Simulation summary

The Ru-S pair (Ru on Cu's site and S on Cu's site) in Cu (Fm-3m) (108-site supercell, 3.80 Å apart, on lattice sites 3.57 Å apart, sharing 4 host neighbours) was studied in r2SCAN meta-GGA, where its shortest S-Cu distance equals 2.45 Å and its displacement of S off the lattice site equals 0.19 Å.